[r²SCAN-L] Sc2Ti2BiSb in I4mm: near-Fermi-level density of states (DOS, window half-width ≈ 0.2 eV) = 1.189 states/eV per atom
[vdW-DF3-opt1] LaNiO3 in R-3c, +1.5% biaxial strain in the (0001) plane: near-Fermi-level density of states (DOS, window half-width ≈ 0.2 eV) = 0.432 states/eV per atom
[r²SCAN+D3(BJ)] WV2S4Se2 in P-6m2: near-Fermi-level density of states (DOS, window half-width ≈ 0.2 eV) = 0.234 states/eV per atom, electron spin polarization in an energy window around EF = -56.25 %, maximum local spin moment = 1.026 μB
[PBEsol] Cu2AuTe6 in P-31m, lattice parameters set to Pd2AuTe6 values: near-Fermi-level density of states (DOS, window half-width ≈ 0.2 eV) = 0.511 states/eV per atom